Simulation summary

| formula | symmetry | method | average Bader volume of Sc [Å^3] | average Bader volume of Sn [Å^3] | average Bader volume of Ge [Å^3] | average Bader volume of C [Å^3] |
|---|---|---|---|---|---|---|
| Sc4SnGeC | No. 63 | DFT (r2SCAN) | 11.8 | 40.4 | 37.0 | 16.1 |